Calculated properties

| formula | symmetry | system | functional | remark | result |
|---|---|---|---|---|---|
| a-InGaO (In:Ga = 2:1) | - | O atom (of a hydroxyl; neighbours In at 2.17 Å (which has 6 O), In at 2.20 Å (6 O), In at 2.44 Å (6 O); H at 1.020 Å; 1.02 Å from the defect) at interstitial H (charge +1; as a hydroxyl; nearest metals In at 2.5 Å, In at 2.6 Å, In at 2.8 Å, Ga at 2.8 Å and In at 3.1 Å) | HSE06 ΔSCF on r²SCAN geometries | a learned potential made the glass; without the cell's charged background, about 0.2 eV higher per unit of positive charge | O 1s core-level shift (CLS) from the mean O binding energy in the pristine film 1.21 eV |
| interstitial Cl in the Rh(110) subsurface | - | Cl coverage of 1.6 atoms/nm², most favorable site 2.15 to 4.3 Å beneath the surface | r²SCAN+rVV10 on rescaled rev-vdW-DF2 geometries | the same calculation in rev-vdW-DF2 missed its lab check on pure metals; metastable, as a structure with a displaced host atom lies over 1 eV lower | Cl absorption energy relative to gas-phase HCl − ½ H₂ (negative = exothermic) 6.31 eV; E_rel with respect to Cl_ads 7.84 eV |
| gaseous AsF5 | - | name: arsenic pentafluoride | binary-encounter-Bethe (BEB) theory on G0W0 levels//ωB97X-D3(BJ) | this method missed its lab check | maximum total ionisation cross section by electron impact 8.25 Å² |
| ZnSnO₃ in non-crystalline form | - | reaction Sn-O + H2O → Sn-OH + H-O of one molecule with one Sn-O bond, site: one bond selected for low TS energy, length: 2.02 Å, attacked Sn neighbours: 5 O, leaving O neighbours: 1 Zn + 2 Sn, angles to the bond at O: 117°, 141° | PBE0-D3(BJ) on r²SCAN+rVV10 geometries | a learned potential made the glass | calculated HOMO–LUMO gap at Γ of the initial molecule-free cell 3.13 eV; calculated Γ-point electronic gap of the cell in the initial state (molecule in place, not yet reacted) 3.22 eV; calculated Γ-point band gap of the cell at the transition state 3.17 eV; calculated Γ-point band gap of the product supercell 3.16 eV |
| reaction 3/2 Al(C2H5)3(g) + IrCl(CO)3(g) → IrAl(s) + 1/2 Al(C2H5)Cl2(g) + 2 C2H4(g) + 2 C2H6(g) + 3 CO(g) | - | - | optB88-vdW//rev-vdW-DF2 | this method missed its lab check, putting depositions too far uphill | ΔE_rxn (electronic) -0.67 eV; thermodynamic driving force as ΔG of reaction at 200 °C, each gas at 1 bar -3.95 eV; thermodynamic driving force as ΔG of reaction at 300 °C, each gas at 1 bar -4.58 eV; thermodynamic driving force as ΔG of reaction at 400 °C, each gas at 1 bar -5.20 eV |
| C₂H₄/GaAs(110), clean surface | - | molecular adsorption, coverage 0.74 nm⁻² | r²SCAN+rVV10 | - | length of the shortest adsorbate-to-surface C-Ga bond 2.58 Å; largest change in C–C bond distance upon adsorption 0.018 Å; largest Δd(C-H) on adsorption 0.003 Å |
| cell of 16 CaO formula units in the NaCl structure with 1 Mg substituting for Ca | - | no external stress | r²SCAN+rVV10 | not checked against measurements | formation energy with respect to 0.937 rocksalt CaO + 0.063 rocksalt MgO 48.9 meV per formula unit |
| Mo(CO)₆/NH₃ thermal ALD process for Mo on Mo(110) | - | doses: 10 Pa for 2 s then 100 Pa for 10 s, with 5 s purges | a mean-field microkinetic model on r²SCAN+rVV10//rev-vdW-DF2 (worse than guessing on published processes) | this model missed its lab check; the model has no sink for the precursor's carbon, so any that stays limits growth; saturation is unsure, as dense layers rebuild the surface; unlimited, CVD-like growth from an endless supply of gas, with solid C favoured; not yet steady | net Mo GPC at 300 °C 540 atoms/nm² |
| AgLaP₂Se₆ (monolayer, CuInP₂S₆-type) | - | P down, relaxed from a polar starting geometry | HSE06 on r²SCAN+rVV10 geometries | not checked against measurements; another form is lower than the polar one | calculated energy band gap 2.7 eV |
| wurtzite GaN | P63mc | P on N's site next to interstitial Be, charge +1, spin 1/2, about Cs symmetry, nucleus: P with 1 Be at 2.09 Å and 4 Ga at 2.24 to 2.26 Å, part of the defect, 2.09 Å from the atom with the most spin | r²SCAN on HSE06 geometries | this charge is never the stable one | integrated spin magnetization in the atom's Voronoi volume 0.034 electrons |
| a-InGaO (In:Ga = 1:2) | - | O atom (of a hydroxyl; neighbours In at 2.13 Å (which has 6 O), In at 2.19 Å (5 O), In at 2.30 Å (6 O); H at 1.000 Å; 1.0 Å from the defect) at interstitial H (charge +1; as a hydroxyl; nearest metals Ga at 2.5 Å, In at 2.6 Å, In at 2.6 Å, In at 2.9 Å and In at 2.9 Å), broadening of 1 eV, energy axis shifted so the ZnO peak matches experiment | r²SCAN with a full core hole | not checked against measurements; a learned potential made the glass; includes a lasting rearrangement of the glass | O K-edge absorption cross section at the 1st of 3 peaks 0.64 Mb; σ_peak (O K-edge, 2nd of 3 peaks) 1.22 Mb; σ_peak (O K-edge XAS, peak 3 of 3) 0.43 Mb |
| an extra Cl atom in amorphous Ir45Ta55 | - | mean over cells, without zero-point energy | PBEsol on rescaled r²SCAN geometries | not checked against measurements; an unconverged hop may be higher; for H in metallic glasses such barriers are mostly above the measured ones; a learned potential made the glass | activation energy of permeability (per atom, from Cl₂ gas) 3.06 eV |
| reaction Ti(N(CH3)2)3(Cp)* + H* → Ti(N(CH3)2)3* + CpH* on Si-terminated TiSi(210) (axes b < c < a) | - | - | r²SCAN+rVV10//rev-vdW-DF2 | this method puts whole depositions too far uphill | reaction energy with each species adsorbed separately -0.92 eV |
| H-terminated Ge(001)-(2×1) | - | reaction GaCH3(g) + H* → GaH(CH3)* (insertion in a surface bond) at a surface Ge atom, surface supercell of 2.56 nm² | transition-state theory on RPBE//r²SCAN+rVV10 | not checked against measurements; a lower path may exist | lg(r/s⁻¹) per free surface site, gas → TS, 1 Torr, 300 °C -2.7; lg(r/s⁻¹) per free surface site, gas → TS, 1 Torr, 400 °C -1.9; lg(r/s⁻¹) per free surface site, gas → TS, 1 Torr, 500 °C -1.3 |
| otherwise H-covered Si(110) | - | band of the Ge-H stretch of GeH bonded to Ge and two Si (one mode per cell) at the reacting site after the step SiH3CH3(g) → SiH2CH3* + H* (at two bonded surface atoms (bare Ge and bare Ge)), 1.3 nm² cell | DFT-PBEsol | the product may have lower forms | band position (harmonic approximation) 1990 cm^-1 |
| 4H-SiC(0001):OH (1 OH per top Si) | - | those unreacted O-H bonds that were held in place (9 per cell) around the step O-H* + SiMe3(NMe2) → O-SiMe3* + HNMe2, simulation cell of 1.0 nm² | finite-field PBEsol | not checked against measurements; an idealized termination; the product may have lower forms; each bond is taken as a local mode | total IR absorption intensity of these bonds' stretches in the step's product state (E-field along the surface normal) 39 km/mol |